Calculated properties

Q: What does HISS give for H interstitial near the amorphous HfO₂/amorphous In₃GaZn₂O₈ interface (3.6 Å into the amorphous In3GaZn2O8 from interface 2, bonded to 1 O at charge +1, bonded to 1 In at charge -1) (remark: one site in one model; shallow levels aren't counted)?
A: The q for E_VBM ≤ EF ≤ E_CBM in a-In₃GaZn₂O₈ is 1 e.

Task: estimate the HISS result for H interstitial near the amorphous Al₂O₃/amorphous In₃GaZn₂O₈ interface (0.5 Å into the amorphous In3GaZn2O8 from interface 1, bonded to 1 O at charge +1, bonded to 1 In + 1 Zn at charge -1) (remark: one site in one model; shallow levels aren't counted; its depth differs with its charge).
Answer: q for E_VBM ≤ EF ≤ E_CBM in a-In₃GaZn₂O₈ 1 e